Simulation summary

## Co3MnO8 (P63mc)
r²SCAN+U results
rms displacement along one axis at 298 K (Co): 0.053 Å
rms displacement along one axis at 298 K (Mn): 0.055 Å
rms displacement along one axis at 298 K (O): 0.065 Å

## orthorhombic CsCaI3 (Pnma)
r²SCAN+rVV10 results
rms displacement along one axis at 298 K (Cs): 0.218 Å
rms displacement along one axis at 298 K (Ca): 0.140 Å
rms displacement along one axis at 298 K (I): 0.193 Å

## vacancy-ordered double perovskite Rb<sub>2</sub>PdCl<sub>6</sub> (Fm-3m)
r²SCAN+rVV10 results
rms displacement along one axis at 298 K (Rb): 0.153 Å
rms displacement along one axis at 298 K (Pd): 0.111 Å
rms displacement along one axis at 298 K (Cl): 0.148 Å

## BeSnP2 (I-42d)
DFT-r2SCAN results
rms displacement along one axis at 298 K (Be): 0.091 Å
rms displacement along one axis at 298 K (Sn): 0.080 Å
rms displacement along one axis at 298 K (P): 0.080 Å

## LaIn(AsO4)2 (I-4)
DFT-r2SCAN results
rms displacement along one axis at 298 K (La): 0.074 Å
rms displacement along one axis at 298 K (In): 0.087 Å
rms displacement along one axis at 298 K (As): 0.074 Å
rms displacement along one axis at 298 K (O): 0.095 Å

## CoSc<sub>2</sub>O<sub>4</sub> (Fd-3m)
r²SCAN+U results
rms displacement along one axis at 298 K (Co): 0.072 Å
rms displacement along one axis at 298 K (Sc): 0.068 Å
rms displacement along one axis at 298 K (O): 0.071 Å

## SrCa<sub>5</sub>Se<sub>6</sub> (C2/m)
r²SCAN+rVV10 results
rms displacement along one axis at 298 K (Sr): 0.091 Å
rms displacement along one axis at 298 K (Ca): 0.097 Å
rms displacement along one axis at 298 K (Se): 0.091 Å

## Mg3SiO4F2 (Pnma)
DFT-r2SCAN results
rms displacement along one axis at 298 K (Mg): 0.072 Å
rms displacement along one axis at 298 K (Si): 0.060 Å
rms displacement along one axis at 298 K (O): 0.072 Å
rms displacement along one axis at 298 K (F): 0.086 Å